BaPbIrGe2 (space group I4mm) / DFT-HSE06 / lowest optical phonon frequency at Γ (imaginary shown as negative): 62.94 cm-1
Ag8In2SnPbSb4 (space group Cmmm) / DFT-PBEsol / lowest optical phonon frequency at Γ (imaginary shown as negative): -36.56 cm-1
monoclinic NbBiSr₂O₆ (space group C2/m) / SevenNet-0 (machine-learned potential) / lowest optical phonon frequency at Γ (imaginary shown as negative): -45.82 cm-1
rhombohedral InBiCl₆ (space group R3̄) / BEEF-vdW / lowest optical phonon frequency at Γ (imaginary shown as negative): 58.39 cm-1
tetragonal LuAsSb (space group P4/nmm) / SevenNet-0 (machine-learned potential) / lowest optical phonon frequency at Γ (imaginary shown as negative): -59.32 cm-1
Mg2Gd3Cd (space group Cmmm) / PET-OMat-S (machine-learned potential) / lowest optical phonon frequency at Γ (imaginary shown as negative): 33.66 cm-1
trigonal Zn₃MgSe₄ (space group P3m1) / DFT-PBEsol / lowest optical phonon frequency at Γ (imaginary shown as negative): 39.31 cm-1 / ⟨ε∞⟩: 6.635 / static refractive index n(0) averaged over directions: 2.576
monoclinic Tl₅AlAu₆Ba₂ (space group Pm) / PET-MAD-S 1.6 (machine-learned potential) / lowest optical phonon frequency at Γ (imaginary shown as negative): 26.38 cm-1
monoclinic Ni₅Co₂Ru₅ (space group C2/m) / PET-OMat-S (machine-learned potential) / lowest optical phonon frequency at Γ (imaginary shown as negative): 127.1 cm-1
trigonal Al₅InNSb₅ (space group P3m1) / MACE-MPA-0 (machine-learned potential) / lowest optical phonon frequency at Γ (imaginary shown as negative): -178.0 cm-1
tetragonal NiCoFeMn (space group I4̄m2) / MEAM (force field) / lowest optical phonon frequency at Γ (imaginary shown as negative): 180.9 cm-1
cubic BiScCa₂O₆ (space group Fm3̄m) / DFT-PBEsol / lowest optical phonon frequency at Γ (imaginary shown as negative): -237.3 cm-1
Li2MgZnN2 (space group R3m) / PET-OMat-S (machine-learned potential) / lowest optical phonon frequency at Γ (imaginary shown as negative): 193.2 cm-1
SrCu3InSe4 (space group Ama2) / SevenNet-l3i5 (machine-learned potential) / lowest optical phonon frequency at Γ (imaginary shown as negative): 32.17 cm-1
orthorhombic CdPb₄Te₅ (space group Immm) / GFN1-xTB (tight binding) / lowest optical phonon frequency at Γ (imaginary shown as negative): 29.93 cm-1
orthorhombic SnV₃C (space group Cmcm) / PET-OMAD-S (machine-learned potential) / lowest optical phonon frequency at Γ (imaginary shown as negative): 99.79 cm-1